Calculated properties

ordered Hf0.25Zr0.75S2, nanosheet
functional: PET-OMat-S+D3(BJ) (machine-learned potential)
E_f: -1.58 eV/atom

TaMnNiAl [F-43m]
functional: r2SCAN meta-GGA
remark: doubtful: it includes the strain energy of another functional's geometry
E_f: -0.26 eV/atom

TiV2NbO8 [Immm]
functional: r2SCAN meta-GGA
remark: doubtful: it includes the strain energy of another functional's geometry
E_f: -2.92 eV/atom

InGaO3 [R3c]
functional: MACE-MPA-0+D3(BJ) (machine-learned potential)
E_f: -1.92 eV/atom

ScGaAl2O6 [R3], ordered R3 structure with 50% unlike-atom pairs
functional: DFT (PBEsol)
E_f: -2.93 eV/atom

ordered GeS1.5Se0.5 [P3m1]
functional: rev-vdW-DF2
E_f: -0.27 eV/atom

spinel CdIn2Se4 [Fd-3m]
functional: DFT (PBEsol)
E_f: -0.52 eV/atom

Hf3Co3Ge2Si [P-6]
functional: RPBE
remark: doubtful
E_f: -0.64 eV/atom

In3Ga4AlAs8 [Pm]
functional: PET-OMat-S (machine-learned potential)
E_f: -0.30 eV/atom

TaPtTe4 [P2/m]
functional: rev-vdW-DF2
remark: doubtful: it includes the strain energy of another functional's geometry
E_f: -0.16 eV/atom

PbLaAlO4 [I4mm]
functional: r2SCAN+rVV10
E_f: -2.96 eV/atom

L12 Ni3Ge
functional: PET-OMat-S (machine-learned potential)
E_f: -0.28 eV/atom
measured: formation enthalpy = -117 kJ/mol